ordered Ge0.25Si0.75O2 [C2, no. 5], neutral vacant oxygen site (VO) (site 4 of 4), 24-atom supercell, referenced to the pure elements by SevenNet-0+D3(BJ) (machine-learned potential) -> defect formation energy 5.29 eV
MgMnGe [P4/nmm], (001) surface, 19.3 Å film by PBE+D2 -> net magnetization 0.65 μB/atom
ZrTi2N3 [I4/mmm], Mo substituting for Zr, 1 in 5 by DFT (PBEsol) -> cell length a 3.063 Å, length of lattice vector c 12.93 Å, mean distance between the dopant and its 6 nearest neighbours 2.168 Å, per-atom volume change ΔV/V0 -1.689 %
ordered GaP0.5As0.5 [R3m, no. 160], tin on the arsenic site (SnAs) (site 2 of 2), 1-in-8 replacement by BLYP+D3 (remark: doubtful: it includes the strain energy of another functional's geometry) -> ΔE_sub 1.67 eV
MgSiN2 (11-20) [R3m, no. 160], 9.2 Å thick layer by PBE+D3 -> electron affinity (EA) 3.10 eV
Hf2CN [R-3m, no. 166], neutral vacant carbon site (VC), periodic cell with 28 atoms by DFT (PBEsol) -> density of states N(E) averaged over approximately EF ± 0.4 eV 0.246 states/eV per atom
Th2Ga [I4/mcm, no. 140], neutral vacant thorium site (VTh), Th-rich environment, 24 atoms per supercell by DFT (PBEsol) -> defect formation energy 2.98 eV
ZrTiGeSi3 (100) [C2, no. 5], 4.4 Å thick layer by DFT (r2SCAN) -> γ_surf 1.38 J m-2
RuFeCl6 [R3], sheet, 2 layers by rev-vdW-DF2 (remark: doubtful) -> cleavage energy 0.26 J m-2
ScAlO3 [R32], Ti substituting for Sc, 1 in 8 by DFT (PBEsol) -> cell spin magnetic moment 0.999 Bohr magnetons, largest on-site spin moment 0.697 Bohr magnetons
ordered GeSe0.5Te0.5 [P21/m, no. 11], two-dimensional (2D) nanosheet, 2L by DFT (LDA) -> E_vac − E_VBM 4.58 eV
CoPd (100) [Pmmn, no. 59], 7.9 Å thick layer by DFT (PBEsol) -> work function Φ 4.60 eV
TiRu3O8 [Cmmm, no. 65], chlorine on the oxygen site (ClO) (site 3 of 3), 1-in-16 replacement by MACE-MPA-0 (machine-learned potential) -> ΔE_sub 1.80 eV
Cd2HgSSe2 (100) [Imm2, no. 44], 8.5 Å thick layer by PBE+D3 -> E_vac − E_VBM 5.66 eV
IrPtGeSi [Pmc21, no. 26], neutral iridium on the silicon site (IrSi), periodic cell with 32 atoms by DFT (PBEsol) -> density of states N(E) averaged over approximately EF ± 0.4 eV 0.366 states/eV per atom
nevskite (BiSe) [P-3m1, no. 164], molybdenum on the bismuth site (MoBi) (site 1 of 3), 1-in-18 replacement by rev-vdW-DF2 (remark: doubtful: the moment doesn't fit the electron count, so bands are partly filled on this k-mesh) -> cell spin magnetic moment 3.222 Bohr magnetons, largest on-site spin moment 2.427 Bohr magnetons